Computed values

compound; symmetry; system; theory; result
Pt2Pd2Ni5; #12; -; AM05; "DOS within ~0.2 eV of E_F 1.648 states/eV per atom; spin polarization P close to the Fermi level -68.78 %; maximum site-projected spin moment 0.786 μ_B"
(100)-oriented Sc3SiSe2 surface; #71; 7.6 Å thin film; LDA; DOS within ~0.2 eV of E_F 0.534 states/eV per atom
Pt2ZnGa2; -; (100) slab, thickness t ≈ 14 Å (ordered-cell indices), Sn substitution at the outermost Ga sites; PBEsol; workfunction 4.8 eV
Sc3PdGa2; -; (101) slab, slab thickness ca. 9 Å, Miller indices {310} referred to the underlying cubic lattice; PBEsol; DOS within ~0.2 eV of E_F 0.786 states/eV per atom